[r2SCAN+rVV10] Pb4TeF6 in R-3m: bulk elastic modulus = 68 GPa
[DFT (r2SCAN)] 6H-barium ruthenate: bulk elastic modulus = 146 GPa
[DFT (r2SCAN)] orthorhombic Sc₃ON in Fddd: bulk elastic modulus = 138 GPa
[r2SCAN+rVV10] MgSi2P2Cl2 in R-3m: bulk elastic modulus = 33 GPa
[DFT (r2SCAN)] triclinic Y₃Zr₉Pt₉Au₃Sb₁₆ in P1: bulk elastic modulus = 119 GPa
[DFT (r2SCAN)] orthorhombic CdZnAs₂ in Pca2₁: bulk elastic modulus = 55 GPa
[DFT (r2SCAN)] orthorhombic Ra₃GaN₃ in Pnma: bulk elastic modulus = 31 GPa
[DFT (r2SCAN)] monoclinic Cs₄Hg₃ZnIn₂Al₂Te₁₂ in C2/c: bulk elastic modulus = 21 GPa
[DFT (r2SCAN)] ThVN3 in R3c: bulk elastic modulus = 167 GPa
[r2SCAN+rVV10] monoclinic Zr₄TeS₁₁ in Pm: bulk elastic modulus = 40 GPa
[DFT (r2SCAN)] BaLu2S4 in Pnma: bulk elastic modulus = 68 GPa
[DFT (r2SCAN)] tetragonal Nb₂WO₃ in P4/mmm: bulk elastic modulus = 278 GPa